Relaxed structures from a DFT study of these cases:
- the Ti-O pair (Ti on Ru's site and interstitial O) in Ru (P63/mmc); 96-site supercell
- Ti on Ru's site in Ru (P63/mmc); 96-site supercell
- interstitial O in Ru (P63/mmc); 96-site supercell

They can include metastable forms, forms that only their symmetry keeps from distorting, and reference structures, such as a clean host or a free molecule. Many lattices were held, and may come from another functional. Learned potentials proposed many of the starting structures, and made any amorphous part.

A supercell with Ti in place of Ru and interstitial O (1 O, 95 Ru and 1 Ti atoms), relaxed in r2SCAN:
97
Lattice="10.8325 0 0 -5.4162 9.3812 0 0 0 12.8055" pbc="T T T"
Ru 2.753 1.569 1.087
Ru 5.416 1.558 1.067
Ru 8.08 1.569 1.087
Ru -1.381 3.945 1.087
Ru 1.381 3.945 1.087
Ru 4.055 3.905 1.07
Ru 6.778 3.905 1.07
Ru 0 6.241 1.071
Ru -2.703 6.257 1.067
Ru 2.703 6.257 1.067
Ru 5.416 6.263 1.07
Ru -4.044 8.558 1.087
Ru -1.365 8.606 1.071
Ru 1.365 8.606 1.071
Ru 4.044 8.558 1.087
Ti 0 1.564 1.437
Ru 4.066 0.784 3.214
Ru 6.766 0.784 3.214
Ru 2.707 3.126 3.204
Ru 5.416 3.128 3.202
Ru 8.125 3.126 3.204
Ru -1.358 5.475 3.214
Ru 1.358 5.475 3.214
Ru 4.063 5.472 3.202
Ru 6.77 5.472 3.202
Ru -2.708 7.813 3.214
Ru 0 7.818 3.196
Ru 2.708 7.813 3.214
Ru 5.416 7.819 3.204
Ru 1.406 0.752 3.272
Ru 9.426 0.752 3.272
Ru 0 3.187 3.272
Ru 0 1.564 5.337
Ru 5.416 1.566 5.342
Ru 4.065 3.91 5.336
Ru 6.768 3.91 5.336
Ru -2.711 6.253 5.342
Ru 0 6.257 5.333
Ru 2.711 6.253 5.342
Ru 5.416 6.251 5.336
Ru -1.351 8.598 5.333
Ru 1.351 8.598 5.333
Ru 2.722 1.575 5.359
Ru 8.111 1.575 5.359
Ru -1.371 3.915 5.359
Ru 1.371 3.915 5.359
Ru -4.066 8.582 5.359
Ru 4.066 8.582 5.359
Ru 1.359 0.779 7.473
Ru 4.07 0.778 7.47
Ru 6.762 0.778 7.47
Ru 9.473 0.779 7.473
Ru 0 3.133 7.473
Ru 2.715 3.131 7.463
Ru 5.416 3.129 7.472
Ru 8.118 3.131 7.463
Ru -1.355 5.481 7.47
Ru 1.355 5.481 7.47
Ru 4.064 5.472 7.472
Ru 6.769 5.472 7.472
Ru -2.701 7.813 7.47
Ru 0 7.818 7.465
Ru 2.701 7.813 7.47
Ru 5.416 7.81 7.463
Ru 0 1.564 9.573
Ru 2.733 1.573 9.575
Ru 5.416 1.565 9.6
Ru 8.099 1.573 9.575
Ru -1.375 3.926 9.575
Ru 1.375 3.926 9.575
Ru 4.063 3.91 9.601
Ru 6.769 3.91 9.601
Ru -2.709 6.253 9.6
Ru 0 6.263 9.597
Ru 2.709 6.253 9.6
Ru 5.416 6.253 9.601
Ru -4.058 8.573 9.575
Ru -1.346 8.595 9.597
Ru 1.346 8.595 9.597
Ru 4.058 8.573 9.575
Ru 1.511 0.691 11.635
Ru 9.322 0.691 11.635
Ru 0 3.308 11.635
Ru 4.066 0.786 11.734
Ru 6.767 0.786 11.734
Ru 2.712 3.13 11.736
Ru 5.416 3.126 11.741
Ru 8.12 3.13 11.736
Ru -1.359 5.474 11.734
Ru 1.359 5.474 11.734
Ru 4.061 5.473 11.741
Ru 6.771 5.473 11.741
Ru -2.71 7.812 11.734
Ru 0 7.818 11.744
Ru 2.71 7.812 11.734
Ru 5.416 7.813 11.736
O 0 1.564 12.415

A supercell with Ti in place of Ru and interstitial O (1 O, 95 Ru and 1 Ti atoms), relaxed in r2SCAN:
97
Lattice="10.8325 0 0 -5.4162 9.3812 0 0 0 12.8055" pbc="T T T"
O 1.322 0.8 0.476
Ru 5.425 1.552 1.069
Ru 8.091 1.56 1.06
Ru -1.368 3.94 1.06
Ru 1.384 3.941 1.07
Ru 4.055 3.913 1.073
Ru 6.775 3.906 1.065
Ru -0.001 6.249 1.069
Ru -2.694 6.252 1.069
Ru 2.707 6.255 1.066
Ru 5.409 6.258 1.073
Ru -1.353 8.599 1.078
Ru 1.358 8.603 1.069
Ru 4.049 8.557 1.07
Ti -0.169 1.661 1.169
Ru 2.87 1.66 1.2
Ru -4.064 8.411 1.2
Ru 4.097 0.771 3.239
Ru 6.778 0.782 3.211
Ru 9.462 0.762 3.233
Ru 5.429 3.127 3.21
Ru 8.136 3.121 3.196
Ru 0.009 3.151 3.233
Ru 2.711 3.153 3.239
Ru -1.35 5.466 3.211
Ru 1.358 5.471 3.215
Ru 4.064 5.471 3.211
Ru 6.776 5.461 3.21
Ru -2.682 7.793 3.239
Ru 0.004 7.815 3.214
Ru 2.711 7.815 3.215
Ru 5.395 7.802 3.239
Ru 1.381 0.766 3.264
Ru -0.001 1.564 5.321
Ru 5.424 1.568 5.346
Ru 8.118 1.573 5.343
Ru -1.365 3.91 5.343
Ru 4.07 3.912 5.34
Ru 6.774 3.907 5.341
Ru -2.708 6.245 5.346
Ru 5.417 6.246 5.34
Ru 0.002 6.254 5.34
Ru 2.707 6.255 5.341
Ru -1.348 8.596 5.346
Ru 1.355 8.598 5.34
Ru 2.722 1.572 5.353
Ru 1.361 3.916 5.352
Ru -4.063 8.583 5.353
Ru 4.06 8.59 5.352
Ru 1.347 0.786 7.462
Ru 4.072 0.779 7.468
Ru 6.763 0.782 7.47
Ru 9.464 0.78 7.459
Ru -0.006 3.14 7.459
Ru 2.705 3.143 7.461
Ru 5.415 3.131 7.479
Ru 8.118 3.131 7.474
Ru -1.358 5.478 7.47
Ru 1.35 5.482 7.471
Ru 4.058 5.475 7.471
Ru 6.766 5.472 7.479
Ru -2.701 7.81 7.468
Ru -0.001 7.818 7.47
Ru 2.698 7.816 7.471
Ru 5.401 7.812 7.461
Ru -0.06 1.598 9.54
Ru 2.754 1.598 9.538
Ru -4.069 8.543 9.538
Ru 5.409 1.567 9.602
Ru 8.111 1.573 9.589
Ru -1.369 3.916 9.589
Ru 1.351 3.922 9.588
Ru 4.053 3.913 9.602
Ru 6.765 3.912 9.615
Ru -2.714 6.259 9.602
Ru -0.004 6.26 9.609
Ru 2.701 6.258 9.608
Ru 5.408 6.26 9.602
Ru -1.354 8.599 9.6
Ru 1.347 8.6 9.609
Ru 4.049 8.595 9.588
Ru 1.342 0.789 11.399
Ru 4.058 0.788 11.719
Ru 6.763 0.786 11.73
Ru 9.452 0.78 11.701
Ru 2.71 3.132 11.719
Ru 5.408 3.127 11.741
Ru 8.132 3.122 11.743
Ru -0.011 3.151 11.701
Ru -1.361 5.477 11.73
Ru 1.348 5.47 11.737
Ru 4.061 5.473 11.738
Ru 6.766 5.48 11.741
Ru -2.716 7.818 11.719
Ru -0.007 7.822 11.743
Ru 2.707 7.824 11.737
Ru 5.413 7.814 11.719

A supercell with Ti in place of Ru and interstitial O (1 O, 95 Ru and 1 Ti atoms), relaxed in r2SCAN:
97
Lattice="10.8325 0 0 -5.4162 9.3812 0 0 0 12.8055" pbc="T T T"
Ti 0 1.564 1.087
Ru 2.756 1.583 1.1
Ru 5.416 1.559 1.073
Ru 8.076 1.583 1.1
Ru -1.395 3.941 1.1
Ru 1.395 3.941 1.1
Ru 4.06 3.908 1.078
Ru 6.772 3.908 1.078
Ru -2.705 6.256 1.073
Ru 0 6.259 1.076
Ru 2.705 6.256 1.073
Ru 5.416 6.257 1.078
Ru -4.055 8.548 1.1
Ru 4.055 8.548 1.1
Ru -1.35 8.597 1.076
Ru 1.35 8.597 1.076
Ru 1.365 0.775 3.218
Ru 4.068 0.777 3.211
Ru 6.764 0.777 3.211
Ru 9.467 0.775 3.218
Ru 0 3.14 3.218
Ru 2.709 3.127 3.209
Ru 5.416 3.127 3.202
Ru 8.124 3.127 3.209
Ru -1.353 5.48 3.211
Ru 1.353 5.48 3.211
Ru 4.062 5.472 3.202
Ru 6.77 5.472 3.202
Ru -2.701 7.815 3.211
Ru 0 7.818 3.212
Ru 2.701 7.815 3.211
Ru 5.416 7.817 3.209
Ru 0 1.564 5.309
Ru 2.723 1.573 5.333
Ru 5.416 1.565 5.339
Ru 8.109 1.573 5.333
Ru -1.37 3.918 5.333
Ru 1.37 3.918 5.333
Ru 4.066 3.911 5.332
Ru 6.766 3.911 5.332
Ru 5.416 6.25 5.332
Ru -2.71 6.253 5.339
Ru 0 6.258 5.346
Ru 2.71 6.253 5.339
Ru -4.062 8.582 5.333
Ru -1.35 8.597 5.346
Ru 1.35 8.597 5.346
Ru 4.062 8.582 5.333
Ru 1.405 0.753 7.398
Ru 9.428 0.753 7.398
Ru 0 3.185 7.398
Ru 4.065 0.781 7.469
Ru 6.767 0.781 7.469
Ru 2.715 3.131 7.456
Ru 5.416 3.131 7.474
Ru 8.117 3.131 7.456
Ru -1.355 5.475 7.469
Ru 1.355 5.475 7.469
Ru 4.065 5.471 7.474
Ru 6.767 5.471 7.474
Ru -2.706 7.815 7.469
Ru 0 7.818 7.481
Ru 2.706 7.815 7.469
Ru 5.416 7.81 7.456
Ru 0 1.564 9.26
Ru 2.718 1.566 9.576
Ru 5.416 1.562 9.601
Ru 8.115 1.566 9.576
Ru -1.361 3.916 9.576
Ru 1.361 3.916 9.576
Ru 4.057 3.906 9.607
Ru 6.776 3.906 9.607
Ru 0 6.25 9.607
Ru -2.707 6.255 9.601
Ru 2.707 6.255 9.601
Ru 5.416 6.26 9.607
Ru -4.06 8.59 9.576
Ru -1.358 8.602 9.607
Ru 1.358 8.602 9.607
Ru 4.06 8.59 9.576
O 0 1.564 11.153
Ru 4.07 0.789 11.735
Ru 6.762 0.789 11.735
Ru 2.714 3.13 11.747
Ru 5.416 3.124 11.736
Ru 8.119 3.13 11.747
Ru -1.365 5.475 11.735
Ru 1.365 5.475 11.735
Ru 4.059 5.474 11.736
Ru 6.773 5.474 11.736
Ru -2.711 7.807 11.735
Ru 0 7.818 11.736
Ru 2.711 7.807 11.735
Ru 5.416 7.811 11.747
Ru 1.531 0.679 11.855
Ru 9.301 0.679 11.855
Ru 0 3.332 11.855

A supercell with Ti in place of Ru and interstitial O (1 O, 95 Ru and 1 Ti atoms), relaxed in r2SCAN:
97
Lattice="10.8325 0 0 -5.4162 9.3812 0 0 0 12.8055" pbc="T T T"
Ti 0.008 1.534 1.089
Ru 2.731 1.574 1.064
Ru 5.42 1.561 1.064
Ru 8.093 1.566 1.088
Ru 1.373 3.911 1.088
Ru 4.06 3.904 1.066
Ru 6.773 3.9 1.091
Ru 2.7 6.25 1.065
Ru -2.702 6.262 1.091
Ru -0.004 6.256 1.091
Ru 5.421 6.256 1.065
Ru -4.053 8.582 1.064
Ru -1.357 8.597 1.065
Ru 1.356 8.605 1.066
Ru 4.059 8.582 1.065
Ru -1.359 3.921 1.444
Ru 1.356 0.782 3.211
Ru 4.061 0.783 3.197
Ru 6.773 0.782 3.21
Ru 9.471 0.768 3.229
Ru 2.702 3.127 3.2
Ru 5.415 3.128 3.202
Ru 1.36 5.476 3.218
Ru 4.061 5.476 3.197
Ru 6.765 5.476 3.21
Ru -2.712 7.818 3.208
Ru 0.003 7.819 3.203
Ru 2.71 7.816 3.201
Ru 5.415 7.823 3.194
Ru 0.055 3.109 3.292
Ru 8.069 3.091 3.276
Ru -1.353 5.546 3.291
Ru 0 1.551 5.335
Ru 2.712 1.569 5.34
Ru 5.413 1.564 5.33
Ru 4.061 3.909 5.333
Ru 6.757 3.912 5.344
Ru 0.01 6.265 5.346
Ru 2.712 6.255 5.34
Ru 5.413 6.256 5.335
Ru -4.067 8.594 5.341
Ru -1.354 8.602 5.328
Ru 1.354 8.598 5.335
Ru 4.064 8.588 5.344
Ru 8.115 1.556 5.355
Ru -1.362 3.909 5.353
Ru 1.373 3.915 5.356
Ru -2.723 6.264 5.351
Ru 1.359 0.777 7.462
Ru 4.064 0.78 7.462
Ru 6.759 0.774 7.465
Ru 9.478 0.774 7.461
Ru 0.005 3.122 7.469
Ru 2.716 3.123 7.465
Ru 5.409 3.124 7.464
Ru 8.119 3.121 7.466
Ru -1.355 5.483 7.468
Ru 1.362 5.48 7.461
Ru 4.062 5.473 7.469
Ru 6.763 5.475 7.462
Ru -2.707 7.823 7.466
Ru 0 7.825 7.465
Ru 2.705 7.814 7.469
Ru 5.416 7.818 7.468
Ru 0.003 1.531 9.578
Ru 8.116 1.539 9.561
Ru 2.718 1.564 9.587
Ru 5.408 1.56 9.593
Ru -1.362 3.91 9.565
Ru 1.387 3.921 9.563
Ru 4.062 3.908 9.601
Ru 6.743 3.919 9.571
Ru -2.732 6.27 9.568
Ru 0.023 6.274 9.57
Ru 2.711 6.254 9.593
Ru 5.416 6.255 9.596
Ru -4.064 8.593 9.594
Ru -1.353 8.608 9.596
Ru 1.354 8.599 9.6
Ru 4.065 8.59 9.588
Ru 0.169 3.048 11.6
Ru 7.967 3.031 11.612
Ru -1.352 5.657 11.61
Ru 1.359 0.777 11.72
Ru 4.064 0.781 11.736
Ru 6.779 0.777 11.731
Ru 9.47 0.77 11.715
Ru 2.71 3.134 11.74
Ru 5.415 3.133 11.736
Ru 1.359 5.473 11.728
Ru 4.064 5.471 11.739
Ru 6.769 5.475 11.735
Ru -2.715 7.815 11.734
Ru 0.009 7.816 11.736
Ru 2.708 7.818 11.736
Ru 5.42 7.824 11.742
O -1.352 3.904 12.374

A supercell with Ti in place of Ru and interstitial O (1 O, 95 Ru and 1 Ti atoms), relaxed in r2SCAN:
97
Lattice="10.8325 0 0 -5.4162 9.3812 0 0 0 12.8055" pbc="T T T"
O 1.252 2.286 0.2
Ti -0.156 1.473 1.146
Ru 2.853 1.467 1.117
Ru 5.409 1.552 1.069
Ru 8.092 1.574 1.069
Ru -1.398 3.937 1.085
Ru 4.079 3.918 1.082
Ru 6.768 3.902 1.064
Ru 1.342 4.083 1.117
Ru -2.701 6.258 1.064
Ru 0.008 6.251 1.072
Ru 2.694 6.254 1.069
Ru 5.409 6.255 1.064
Ru -4.06 8.547 1.085
Ru -1.353 8.607 1.072
Ru 1.358 8.602 1.07
Ru 4.055 8.566 1.069
Ru 1.361 0.767 3.231
Ru 4.071 0.774 3.23
Ru 6.77 0.783 3.213
Ru -0.009 3.141 3.231
Ru 2.701 3.123 3.207
Ru 5.417 3.126 3.206
Ru 8.126 3.124 3.201
Ru -1.361 5.475 3.217
Ru 1.352 5.484 3.23
Ru 4.061 5.473 3.206
Ru 6.769 5.472 3.196
Ru -2.71 7.811 3.217
Ru 0 7.818 3.207
Ru 2.709 7.816 3.213
Ru 5.415 7.82 3.201
Ru 9.448 0.764 3.253
Ru 0 1.564 5.323
Ru 2.715 1.568 5.348
Ru 5.419 1.564 5.34
Ru -1.364 3.911 5.344
Ru 1.361 3.912 5.348
Ru 4.062 3.908 5.327
Ru 6.77 3.912 5.334
Ru -2.713 6.251 5.342
Ru -0.001 6.259 5.341
Ru 2.71 6.256 5.34
Ru 5.419 6.252 5.334
Ru -4.065 8.59 5.344
Ru -1.351 8.596 5.341
Ru 1.353 8.599 5.338
Ru 8.116 1.571 5.354
Ru 4.065 8.588 5.354
Ru 1.354 0.781 7.469
Ru 4.069 0.778 7.469
Ru 6.767 0.777 7.471
Ru 9.479 0.782 7.472
Ru -0.001 3.127 7.469
Ru 2.709 3.127 7.462
Ru 5.416 3.13 7.469
Ru 8.12 3.127 7.466
Ru -1.358 5.477 7.472
Ru 1.355 5.48 7.469
Ru 4.065 5.471 7.469
Ru 6.769 5.472 7.472
Ru -2.706 7.812 7.472
Ru 0.003 7.82 7.47
Ru 2.702 7.817 7.471
Ru 5.414 7.814 7.466
Ru -0.003 1.562 9.597
Ru 2.722 1.564 9.586
Ru 5.421 1.562 9.595
Ru 8.12 1.567 9.593
Ru -1.371 3.916 9.584
Ru 1.361 3.92 9.586
Ru 4.067 3.912 9.596
Ru 6.769 3.907 9.603
Ru -2.711 6.252 9.602
Ru -0.001 6.26 9.597
Ru 2.71 6.259 9.595
Ru 5.414 6.254 9.603
Ru -4.064 8.581 9.584
Ru -1.349 8.595 9.597
Ru 1.355 8.6 9.61
Ru 4.063 8.594 9.593
Ru 1.377 0.662 11.67
Ru 4.091 0.764 11.706
Ru 6.772 0.786 11.733
Ru 9.457 0.769 11.711
Ru 5.405 3.127 11.735
Ru 8.131 3.129 11.74
Ru -0.092 3.207 11.67
Ru 2.78 3.169 11.677
Ru -1.354 5.46 11.732
Ru 1.353 5.506 11.706
Ru 4.057 5.462 11.735
Ru 6.767 5.47 11.736
Ru -2.719 7.824 11.732
Ru -0.005 7.815 11.738
Ru 2.713 7.817 11.733
Ru 5.421 7.823 11.74
